Relaxed structures from a DFT study of interstitial O near the interface of amorphous Al2O3 on β-Ga2O3(-201)

They can include metastable forms and reference structures, such as a clean host or a free molecule. Learned potentials proposed many of the starting structures, and made any amorphous part.

A periodic cell (Al48Ga60O163), relaxed in r2SCAN:
271
Lattice="10.5862 0 0 0.3246 10.5813 0 0 0 25.3893" pbc="T T T"
Al 0.465 9.937 0.022
Ga 5.975 8.679 0.129
Ga 3.683 6.658 0.213
Ga 9.88 2.26 0.341
Ga 7.833 0.143 0.416
Ga 1.693 4.238 0.438
O 3.385 4.856 0.811
O 5.453 6.94 0.785
O 7.611 9.075 1.036
O 0.988 2.672 1.077
O 0.402 5.518 1.064
O 4.77 9.948 1.099
O 9.595 0.472 1.173
O 3.888 1.907 1.229
O 6.205 4.016 1.153
O 8.39 6.134 1.157
O 6.656 1.43 1.26
O 2.614 7.696 1.273
O 10.494 8.497 1.303
O 1.857 10.436 1.298
O 8.812 3.388 1.4
Ga 6.463 5.881 2.02
Ga 4.349 3.759 2.074
Ga 2.087 1.599 2.216
Ga 1.045 7.188 2.237
Ga 8.699 8.024 2.187
Ga 3.217 9.275 2.162
Ga 5.08 0.786 2.412
Ga 7.276 2.894 2.477
Ga 9.383 4.952 2.475
Ga 10.848 10.116 2.618
O 2.776 3.206 3.145
O 4.947 5.304 3.125
O 9.903 6.721 3.249
O 7.129 7.357 3.157
O 3.33 0.383 3.286
O 5.511 2.521 3.328
O 7.663 4.638 3.346
O 2.087 6.026 3.402
O 4.3 8.184 3.411
O 1.511 8.848 3.385
O 0.639 1.076 3.478
O 10.533 3.925 3.542
O 9.272 9.446 3.455
O 6.467 10.251 3.51
O 8.335 1.76 3.59
Ga 3.793 6.494 3.948
Ga 1.67 4.354 4.044
Ga 5.997 8.531 4.019
Ga 10.018 2.266 4.135
Ga 7.806 0.097 4.16
Ga 3.222 0.523 5.142
Ga 9.777 6.892 5.133
Ga 5.394 2.65 5.187
Ga 7.562 4.776 5.197
Ga 1.403 8.982 5.226
O 4.917 0.962 5.715
O 7.09 3.083 5.734
O 9.275 5.205 5.673
O 0.89 7.299 5.668
O 3.093 9.437 5.736
O 2.087 1.716 5.937
O 4.252 3.847 5.945
O 1.522 4.478 5.9
O 3.683 6.606 5.858
O 5.88 8.707 5.902
O 7.704 0.259 6.001
O 9.89 2.395 5.981
O 6.424 5.964 5.96
O 8.628 8.058 5.958
O 10.803 10.171 5.978
Ga 2.7 3.258 6.944
Ga 1.928 6.263 6.904
Ga 4.116 8.36 6.939
Ga 0.525 1.135 6.952
Ga 8.12 2.037 7.002
Ga 10.302 4.17 6.952
Ga 4.867 5.386 6.959
Ga 7.079 7.487 6.972
Ga 9.255 9.584 7.007
Ga 6.278 10.487 6.971
O 0.34 5.757 7.821
O 0.947 2.893 7.947
O 2.54 7.802 7.944
O 9.324 0.798 8.005
O 6.556 1.456 8.007
O 8.738 3.598 7.967
O 3.098 5.031 7.982
O 5.285 7.125 7.978
O 7.471 9.232 7.995
O 4.743 9.891 7.979
O 1.569 0.07 8.196
O 3.723 2.196 8.214
O 5.904 4.326 8.228
O 8.102 6.431 8.244
O 10.281 8.525 8.245
Ga 3.267 0.495 8.762
Ga 5.408 2.651 8.8
Ga 7.598 4.761 8.81
Ga 9.811 6.817 8.837
Ga 1.391 8.974 8.786
Ga 0.929 2.811 9.777
Ga 2.924 5.18 9.847
Ga 5.157 7.248 9.841
Ga 9.151 0.938 9.858
Ga 7.333 9.359 9.853
O 10.453 4.957 10.165
O 0.316 1.206 10.377
O 2.484 3.479 10.414
O 4.639 5.587 10.43
O 6.839 7.689 10.432
O 8.992 9.854 10.441
O 10.024 3.633 10.532
O 3.119 0.65 10.626
O 4.018 8.466 10.608
O 6.156 10.562 10.603
O 7.957 2.075 10.667
O 5.274 2.777 10.668
O 7.479 4.89 10.683
O 1.874 6.435 10.673
O 9.629 7.164 10.691
O 1.267 9.103 10.654
Ga 4.636 9.987 11.63
Ga 1.345 0.248 11.655
Ga 6.432 1.489 11.653
Ga 3.52 2.413 11.672
Ga 5.656 4.545 11.703
Ga 7.885 6.655 11.7
Ga 2.493 7.915 11.663
Ga 10.042 8.792 11.671
Ga 8.527 3.612 11.761
Ga 0.279 5.94 11.755
O 1.947 1.821 12.62
O 4.709 1.171 12.726
O 4.097 3.964 12.674
O 9.127 5.396 12.737
O 6.314 6.069 12.701
O 8.508 8.174 12.717
O 2.877 9.62 12.688
O 10.69 10.281 12.672
O 6.871 3.31 12.774
O 1.259 4.681 12.795
O 0.674 7.563 12.821
O 7.476 0.442 12.873
O 9.655 2.563 12.88
O 5.655 8.912 12.852
O 3.448 6.856 12.966
Ga 9.181 0.879 13.379
Ga 0.777 3.01 13.373
Ga 2.922 5.158 13.443
Ga 7.336 9.343 13.447
Ga 5.15 7.263 13.481
Al 4.648 1.216 14.532
Al 2.781 9.737 14.461
Al 6.851 3.392 14.573
Al 9.116 5.506 14.581
Al 0.545 7.658 14.631
O 6.269 1.768 15.02
O 4.437 10.16 14.96
O 1.28 0.257 15.149
O 8.519 3.892 15.07
O 10.751 5.98 15.106
O 9.059 0.981 15.211
O 0.713 2.929 15.208
O 5.635 4.55 15.226
O 2.151 8.245 15.182
O 2.838 5.047 15.252
O 7.992 6.682 15.315
O 5.315 7.381 15.328
O 7.245 9.494 15.285
O 3.501 2.32 15.354
O 9.966 8.765 15.423
Al 6.415 6.085 15.942
Al 1.832 1.73 16.008
Al 7.285 0.685 16.136
Al 4.035 3.91 16.098
Al 9.62 2.746 16.21
Al 5.544 9.061 16.183
Al 10.478 10.365 16.195
Al 1.336 5.163 16.442
Al 8.439 8.299 16.438
Al 2.323 8.32 16.99
O 5.628 0.135 17.078
O 0.094 1.393 17.128
O 7.952 2.281 17.056
O 10.463 4.183 17.185
O 1.476 6.79 17.341
O 3.932 9.058 17.274
O 8.702 10.213 17.259
O 2.638 4.191 17.43
O 6.915 5.248 17.406
O 6.73 8.075 17.35
O 2.59 1.053 17.549
O 1.024 9.476 17.462
O 5.077 3.509 17.667
O 9.291 7.191 17.71
Al 4.074 0.154 17.926
Al 6.957 3.404 18.098
Al 1.065 0.447 18.294
Al 8.197 5.937 18.374
Al 3.8 4.116 18.725
Al 0.307 7.414 18.694
Al 7.778 0.527 18.839
Al 10.206 4.098 18.919
O 8.453 4.249 18.993
Al 6.614 8.264 19.125
O 6.615 1.907 19.171
O 10.693 5.74 19.558
O 2.095 7.903 19.615
O 4.352 0.444 19.674
O 4.167 5.561 19.661
O 7.47 6.8 19.732
O 4.912 8.337 19.719
O 7.531 9.624 19.723
O 9.136 0.682 19.896
O 0.458 2.866 19.855
O 10.289 8.579 19.926
O 1.16 0.169 19.96
O 3.477 2.938 20.002
Al 3.597 7.173 20.119
Al 5.203 2.063 20.281
Al 1.931 3.063 20.822
Al 4.404 9.71 20.801
Al 10.521 1.268 20.908
Al 1.222 9.099 20.85
Al 9.049 9.597 20.877
O 5.809 3.716 20.966
Al 5.024 5.295 21.34
Al 0.32 5.815 21.306
Al 7.98 6.49 21.404
O 1.658 4.654 21.67
O 9.236 5.233 21.84
O 4.08 6.855 21.804
O 2.905 9.418 21.769
O 8.639 8.027 21.932
O 10.595 10.233 21.924
O 5.392 1.47 21.977
O 1.567 1.817 21.956
O 0.901 7.32 21.998
O 6.4 6.233 22.083
O 5.535 9.312 22.09
O 9.492 2.205 22.235
O 8.139 10.548 22.32
Al 6.155 0.064 22.748
Al 5.606 3.131 22.763
O 4.287 4.402 22.765
Al 5.477 7.636 22.831
Al 8.889 3.73 22.897
Al 9.256 0.643 23.217
Al 2.646 4.754 23.17
O 7.192 3.7 23.49
Al 3.1 9.402 23.559
Al 1.738 1.713 23.68
Al 0.975 7.365 23.733
Al 8.622 8.284 23.683
O 6.913 7.956 23.996
O 3.057 0.524 24.099
O 2.062 3.4 24.149
O 2.188 6.126 24.212
O 9.863 7.034 24.239
O 4.262 8.148 24.19
O 1.522 8.947 24.258
O 0.236 1.022 24.355
O 5.274 2.412 24.407
O 9.756 4.138 24.406
O 9.41 9.723 24.403
O 6.203 10.492 24.503
O 8.26 1.667 24.673
Al 4.492 0.965 25.143
Al 6.822 2.877 25.146
Al 9.584 5.649 25.296

A periodic cell (Al48Ga60O163, charge -2), relaxed in r2SCAN:
271
Lattice="10.5862 0 0 0.3246 10.5813 0 0 0 25.3893" pbc="T T T"
Al 0.451 9.969 0.013
Ga 5.954 8.713 0.116
Ga 3.668 6.687 0.197
Ga 9.867 2.279 0.339
Ga 7.812 0.167 0.398
Ga 1.682 4.259 0.456
O 3.369 4.883 0.837
O 5.442 6.956 0.774
O 7.592 9.104 1.039
O 0.976 2.692 1.097
O 0.387 5.541 1.072
O 4.764 9.976 1.114
O 9.583 0.483 1.175
O 3.877 1.933 1.244
O 6.204 4.036 1.163
O 8.383 6.154 1.161
O 6.641 1.448 1.277
O 2.607 7.709 1.287
O 10.486 8.505 1.304
O 1.846 10.444 1.313
O 8.817 3.398 1.426
Ga 6.451 5.898 2.008
Ga 4.337 3.775 2.087
Ga 2.075 1.612 2.231
Ga 1.039 7.196 2.244
Ga 8.686 8.038 2.17
Ga 3.216 9.287 2.164
Ga 5.076 0.799 2.419
Ga 7.271 2.903 2.483
Ga 9.385 4.955 2.472
Ga 10.841 10.117 2.62
O 4.945 5.316 3.126
O 7.121 7.365 3.142
O 2.767 3.216 3.166
O 3.319 0.389 3.299
O 5.507 2.53 3.342
O 9.9 6.718 3.258
O 7.674 4.639 3.363
O 2.08 6.031 3.422
O 4.293 8.186 3.412
O 1.489 8.836 3.405
O 9.26 9.447 3.446
O 0.63 1.08 3.482
O 6.458 10.254 3.513
O 8.332 1.763 3.595
O 10.531 3.933 3.566
Ga 3.791 6.495 3.96
Ga 5.993 8.531 4.016
Ga 10.014 2.268 4.146
Ga 1.667 4.36 4.077
Ga 7.8 0.098 4.153
Ga 9.776 6.859 5.135
Ga 3.211 0.497 5.161
Ga 5.398 2.626 5.206
Ga 7.582 4.746 5.216
Ga 1.399 8.931 5.252
O 4.918 0.93 5.709
O 7.101 3.054 5.744
O 9.293 5.179 5.72
O 0.88 7.245 5.726
O 3.093 9.399 5.735
O 4.242 3.82 5.941
O 1.518 4.463 5.937
O 6.426 5.936 5.941
O 3.69 6.577 5.863
O 8.623 8.031 5.934
O 5.881 8.677 5.895
O 7.705 0.236 5.991
O 2.081 1.693 5.962
O 9.894 2.369 5.992
O 10.805 10.144 5.966
Ga 4.125 8.315 6.944
Ga 0.52 1.107 6.988
Ga 8.127 1.998 7.02
Ga 2.705 3.224 6.988
Ga 10.314 4.113 6.993
Ga 4.88 5.349 6.96
Ga 1.925 6.201 6.966
Ga 7.078 7.455 6.967
Ga 9.253 9.559 6.989
Ga 6.278 10.453 6.976
O 2.552 7.748 7.94
O 9.338 0.745 7.995
O 6.565 1.416 7.993
O 0.944 2.866 7.993
O 8.76 3.54 8.004
O 3.136 4.987 7.994
O 0.377 5.625 7.996
O 5.307 7.08 7.979
O 7.486 9.195 7.973
O 4.736 9.855 7.959
O 1.571 0.014 8.181
O 3.762 2.146 8.188
O 5.934 4.271 8.197
O 8.126 6.37 8.188
O 10.311 8.465 8.178
Ga 3.261 0.467 8.749
Ga 5.433 2.608 8.817
Ga 7.61 4.718 8.823
Ga 9.808 6.807 8.801
Ga 1.408 8.919 8.774
Ga 9.214 0.868 9.871
Ga 0.816 2.986 9.868
Ga 3.027 5.083 9.887
Ga 5.235 7.164 9.87
Ga 7.39 9.322 9.853
O 9.113 9.725 10.337
O 0.346 1.282 10.367
O 2.533 3.389 10.379
O 4.729 5.492 10.428
O 6.937 7.625 10.368
O 3.141 0.548 10.592
O 8.052 2.087 10.593
O 4.046 8.334 10.62
O 1.305 9.013 10.617
O 6.209 10.53 10.552
O 5.311 2.724 10.664
O 10.265 4.182 10.652
O 7.533 4.845 10.669
O 1.866 6.271 10.658
O 9.725 6.921 10.655
Ga 1.399 0.198 11.602
Ga 10.132 8.675 11.649
Ga 4.687 9.909 11.59
Ga 6.517 1.485 11.664
Ga 3.561 2.357 11.674
Ga 8.676 3.613 11.696
Ga 0.317 5.693 11.726
Ga 7.951 6.57 11.697
Ga 2.507 7.767 11.695
Ga 5.715 4.468 11.803
O 7.649 0.286 12.629
O 4.748 1.075 12.644
O 2.008 1.736 12.59
O 6.356 6.074 12.603
O 8.584 8.107 12.634
O 2.928 9.517 12.639
O 10.764 10.217 12.598
O 4.114 3.893 12.695
O 9.755 2.497 12.78
O 6.938 3.233 12.757
O 9.168 5.339 12.79
O 0.744 7.471 12.767
O 5.73 8.831 12.784
O 1.38 4.621 12.89
O 3.487 6.716 13.021
Ga 9.256 0.825 13.319
Ga 0.853 2.937 13.352
Ga 7.409 9.285 13.381
Ga 5.198 7.192 13.479
Ga 3.011 5.039 13.687
Al 2.869 9.642 14.407
Al 4.784 1.079 14.457
O 6.502 1.404 14.648
Al 9.174 5.386 14.65
Al 0.619 7.588 14.591
Al 6.85 3.258 14.7
O 5.656 4.777 14.883
O 4.523 10.051 14.894
O 1.401 0.168 15.104
O 9.162 0.904 15.142
O 8.57 3.739 15.057
O 0.241 5.933 15.088
O 2.236 8.164 15.144
O 0.801 2.79 15.156
O 7.333 9.386 15.213
O 3.67 2.226 15.261
O 8.064 6.627 15.297
O 5.359 7.395 15.302
O 10.064 8.707 15.358
O 2.869 4.818 15.521
Al 1.986 1.652 15.89
Al 6.454 6.083 15.895
Al 7.379 0.571 16.033
Al 4.501 3.767 16.016
Al 5.606 9.024 16.148
Al 9.715 2.631 16.178
Al 10.532 10.295 16.181
O 6.148 2.989 16.349
Al 8.507 8.266 16.398
Al 1.29 5.172 16.544
O 5.716 0.106 17.002
O 10.325 4.185 16.965
Al 2.386 8.323 16.953
O 0.192 1.338 17.073
O 8.213 1.971 17.223
O 8.803 10.07 17.157
O 1.478 6.859 17.333
O 6.751 8.069 17.315
O 3.989 9.076 17.257
O 6.944 5.26 17.372
O 1.104 9.473 17.448
O 2.691 1.075 17.488
O 4.465 4.077 17.684
O 9.319 7.195 17.679
Al 7.101 3.374 17.831
Al 4.176 0.179 17.878
Al 1.17 0.461 18.235
O 1.748 4.412 18.216
Al 8.259 5.9 18.357
Al 7.804 0.705 18.685
Al 0.3 7.494 18.679
Al 10.477 4.174 18.754
O 8.612 4.228 18.854
Al 3.349 4.363 18.864
O 6.518 2.076 19.048
Al 6.633 8.3 19.075
O 4.367 0.529 19.628
O 10.586 5.877 19.573
O 2.076 8.017 19.645
O 7.507 9.724 19.616
O 7.484 6.823 19.683
O 4.93 8.398 19.756
O 1.125 0.271 19.918
O 9.05 0.759 19.899
O 0.371 2.904 19.928
O 3.983 5.676 19.852
O 10.268 8.69 19.886
O 3.42 3.031 20.08
Al 5.166 2.244 20.22
Al 3.553 7.318 20.233
Al 1.191 9.223 20.802
Al 8.992 9.688 20.785
Al 4.434 9.821 20.778
Al 10.446 1.359 20.852
Al 1.858 3.092 20.852
O 5.778 3.829 21.022
Al 0.261 5.861 21.294
Al 4.966 5.391 21.38
Al 7.954 6.537 21.356
O 1.585 4.692 21.709
O 2.909 9.514 21.741
O 5.383 1.563 21.938
O 9.185 5.29 21.87
O 4.055 6.991 21.917
O 8.609 8.085 21.88
O 10.573 10.309 21.894
O 1.536 1.845 21.988
O 0.868 7.352 21.999
O 6.376 6.33 22.061
O 5.512 9.415 22.116
O 7.793 0.003 22.326
O 9.449 2.255 22.259
Al 6.138 0.172 22.737
Al 5.573 3.211 22.757
O 4.26 4.499 22.831
Al 5.481 7.729 22.833
Al 8.858 3.789 22.894
Al 9.252 0.679 23.187
Al 2.599 4.802 23.176
O 7.166 3.756 23.514
Al 3.103 9.458 23.53
Al 8.613 8.345 23.622
Al 1.721 1.754 23.69
Al 0.962 7.413 23.717
O 6.915 8.015 23.995
O 3.043 0.571 24.116
O 2.039 3.442 24.171
O 2.171 6.178 24.237
O 9.847 7.091 24.237
O 4.274 8.242 24.234
O 1.522 8.994 24.246
O 0.222 1.06 24.372
O 5.25 2.458 24.407
O 9.73 4.179 24.418
O 9.405 9.763 24.391
O 6.203 10.556 24.508
O 8.238 1.708 24.693
Al 4.482 1.009 25.144
Al 6.805 2.915 25.135
Al 9.576 5.701 25.284

A periodic cell (Al48Ga60O163, charge -1, net moment 1 μB), relaxed in r2SCAN:
271
Lattice="10.5862 0 0 0.3246 10.5813 0 0 0 25.3893" pbc="T T T"
Al 0.464 9.956 0.009
Ga 5.968 8.699 0.122
Ga 3.679 6.674 0.202
Ga 9.88 2.269 0.336
Ga 7.823 0.158 0.395
Ga 1.69 4.25 0.448
O 3.377 4.873 0.832
O 5.45 6.948 0.78
O 7.605 9.095 1.039
O 0.984 2.684 1.094
O 0.397 5.531 1.072
O 4.776 9.968 1.111
O 9.594 0.476 1.168
O 3.887 1.924 1.241
O 6.21 4.029 1.163
O 8.392 6.146 1.159
O 6.654 1.443 1.27
O 2.615 7.701 1.283
O 10.493 8.499 1.302
O 1.855 10.437 1.308
O 8.819 3.39 1.414
Ga 6.459 5.889 2.012
Ga 4.344 3.768 2.084
Ga 2.082 1.606 2.227
Ga 1.045 7.19 2.239
Ga 8.694 8.031 2.173
Ga 3.222 9.281 2.16
Ga 5.081 0.794 2.417
Ga 7.277 2.898 2.481
Ga 9.389 4.948 2.469
Ga 10.847 10.113 2.616
O 4.948 5.309 3.129
O 7.127 7.36 3.147
O 2.772 3.21 3.166
O 3.324 0.385 3.296
O 5.512 2.524 3.338
O 9.902 6.715 3.256
O 7.677 4.635 3.359
O 2.08 6.029 3.424
O 4.295 8.185 3.414
O 1.494 8.832 3.402
O 9.267 9.444 3.449
O 0.635 1.074 3.482
O 6.462 10.252 3.514
O 8.335 1.761 3.597
O 10.531 3.929 3.567
Ga 3.792 6.493 3.955
Ga 5.996 8.529 4.014
Ga 10.019 2.263 4.145
Ga 1.668 4.356 4.07
Ga 7.804 0.096 4.152
Ga 9.768 6.865 5.129
Ga 3.206 0.503 5.155
Ga 5.392 2.63 5.198
Ga 7.576 4.751 5.209
Ga 1.393 8.938 5.245
O 4.909 0.939 5.715
O 7.092 3.062 5.749
O 9.283 5.188 5.724
O 0.868 7.257 5.732
O 3.083 9.409 5.742
O 4.237 3.823 5.941
O 1.51 4.469 5.934
O 6.421 5.941 5.941
O 3.682 6.584 5.862
O 8.618 8.036 5.94
O 5.875 8.685 5.896
O 7.699 0.242 5.993
O 2.076 1.697 5.963
O 9.887 2.373 5.993
O 10.802 10.149 5.975
Ga 4.116 8.324 6.94
Ga 0.515 1.115 6.986
Ga 8.118 2.005 7.016
Ga 2.696 3.231 6.98
Ga 10.305 4.12 6.986
Ga 4.871 5.357 6.95
Ga 1.917 6.208 6.955
Ga 7.068 7.463 6.961
Ga 9.245 9.567 6.985
Ga 6.269 10.461 6.973
O 2.543 7.754 7.944
O 9.328 0.755 8
O 6.558 1.422 8.004
O 0.934 2.876 7.992
O 8.751 3.546 8.01
O 3.124 4.995 7.988
O 0.369 5.633 7.998
O 5.295 7.09 7.977
O 7.475 9.204 7.978
O 4.73 9.863 7.969
O 1.559 0.032 8.197
O 3.746 2.162 8.201
O 5.917 4.286 8.206
O 8.107 6.384 8.2
O 10.29 8.488 8.199
Ga 3.255 0.478 8.751
Ga 5.421 2.62 8.809
Ga 7.598 4.726 8.817
Ga 9.795 6.817 8.787
Ga 1.399 8.931 8.763
Ga 7.367 9.334 9.847
Ga 9.199 0.885 9.866
Ga 0.797 3.006 9.858
Ga 3.003 5.101 9.867
Ga 5.209 7.183 9.857
O 0.324 1.309 10.384
O 2.507 3.416 10.394
O 4.697 5.517 10.436
O 6.904 7.644 10.386
O 9.071 9.762 10.38
O 3.138 0.577 10.604
O 8.035 2.089 10.623
O 10.227 4.195 10.638
O 9.695 6.942 10.648
O 4.028 8.362 10.613
O 1.286 9.038 10.615
O 6.199 10.539 10.584
O 5.294 2.741 10.669
O 7.498 4.852 10.673
O 1.844 6.288 10.652
Ga 1.381 0.22 11.599
Ga 10.112 8.691 11.643
Ga 4.668 9.921 11.597
Ga 6.494 1.499 11.663
Ga 3.545 2.372 11.667
Ga 8.655 3.627 11.694
Ga 0.276 5.715 11.689
Ga 7.918 6.585 11.693
Ga 2.483 7.799 11.669
Ga 5.698 4.484 11.777
O 1.998 1.749 12.605
O 6.334 6.072 12.626
O 8.563 8.122 12.639
O 2.913 9.545 12.64
O 10.74 10.233 12.6
O 4.747 1.109 12.68
O 4.099 3.914 12.708
O 7.567 0.352 12.753
O 9.724 2.518 12.8
O 6.911 3.255 12.78
O 9.132 5.359 12.786
O 0.725 7.489 12.756
O 5.696 8.845 12.81
O 1.313 4.632 12.857
O 3.466 6.76 12.998
Ga 9.237 0.838 13.317
Ga 0.83 2.943 13.347
Ga 7.382 9.283 13.383
Ga 5.18 7.197 13.489
Ga 2.938 5.09 13.575
Al 2.853 9.664 14.405
Al 4.738 1.124 14.478
Al 9.143 5.418 14.636
Al 0.609 7.604 14.573
Al 6.843 3.346 14.681
O 6.432 1.547 14.836
O 4.5 10.094 14.921
O 5.675 4.771 14.95
O 1.371 0.179 15.106
O 9.147 0.903 15.148
O 8.545 3.77 15.07
O 0.21 5.954 15.076
O 2.225 8.181 15.136
O 0.774 2.81 15.156
O 7.31 9.411 15.221
O 3.62 2.275 15.276
O 8.043 6.649 15.318
O 5.333 7.392 15.313
O 2.8 4.869 15.414
O 10.054 8.714 15.354
Al 1.934 1.659 15.921
Al 4.318 3.892 15.885
Al 7.405 0.535 16.047
Al 6.45 6.132 16.01
Al 9.706 2.645 16.16
Al 5.592 9.024 16.154
Al 10.552 10.295 16.165
Al 8.525 8.242 16.401
O 6.073 3.035 16.478
Al 1.255 5.192 16.508
Al 2.387 8.318 16.946
O 5.727 0.08 17.045
O 10.3 4.203 16.97
O 0.201 1.353 17.072
O 8.19 1.978 17.19
O 8.804 10.059 17.171
O 1.483 6.851 17.318
O 6.738 7.991 17.303
O 3.989 9.061 17.26
O 7.053 5.19 17.393
O 1.107 9.474 17.44
O 2.694 1.063 17.492
O 4.482 4.372 17.504
O 9.347 7.188 17.683
Al 4.17 0.151 17.9
Al 7.239 3.362 17.957
O 1.797 4.368 18.129
Al 1.167 0.454 18.247
Al 8.357 5.862 18.395
Al 7.807 0.632 18.701
Al 10.547 4.134 18.746
Al 0.333 7.484 18.686
Al 3.406 4.374 18.79
O 8.674 4.174 18.918
O 6.555 2.049 19.072
Al 6.65 8.248 19.08
O 4.387 0.501 19.642
O 10.621 5.841 19.55
O 2.09 7.985 19.631
O 7.529 9.675 19.614
O 7.524 6.782 19.687
O 4.947 8.367 19.748
O 4.005 5.647 19.843
O 1.152 0.234 19.923
O 9.08 0.732 19.88
O 0.447 2.857 19.892
O 10.287 8.661 19.895
O 3.476 3.011 19.968
Al 5.197 2.205 20.241
Al 3.567 7.289 20.232
Al 1.933 3.06 20.818
Al 1.212 9.19 20.814
Al 9.018 9.663 20.803
Al 4.456 9.786 20.786
Al 10.48 1.335 20.851
O 5.8 3.802 21.014
Al 0.292 5.829 21.283
Al 4.986 5.366 21.38
Al 7.979 6.519 21.374
O 1.629 4.663 21.673
O 2.929 9.476 21.741
O 5.396 1.539 21.946
O 9.217 5.271 21.861
O 4.076 6.961 21.91
O 8.625 8.072 21.892
O 10.595 10.291 21.891
O 1.602 1.829 21.969
O 0.89 7.325 21.988
O 6.395 6.306 22.061
O 5.542 9.387 22.112
O 9.491 2.241 22.244
O 7.813 0.004 22.306
Al 6.16 0.148 22.742
Al 5.597 3.19 22.763
O 4.272 4.464 22.813
Al 5.498 7.704 22.841
Al 8.884 3.768 22.893
Al 9.27 0.668 23.187
Al 2.614 4.779 23.168
O 7.19 3.74 23.507
Al 3.116 9.437 23.536
Al 8.628 8.321 23.639
Al 1.744 1.737 23.681
Al 0.976 7.392 23.711
O 6.93 7.992 24
O 3.063 0.551 24.112
O 2.049 3.426 24.163
O 2.184 6.156 24.225
O 9.863 7.071 24.233
O 4.288 8.221 24.23
O 1.532 8.974 24.24
O 0.241 1.045 24.359
O 5.272 2.443 24.407
O 9.751 4.165 24.415
O 9.416 9.75 24.385
O 6.223 10.538 24.508
O 8.258 1.695 24.68
Al 4.499 0.994 25.145
Al 6.825 2.904 25.14
Al 9.586 5.684 25.286
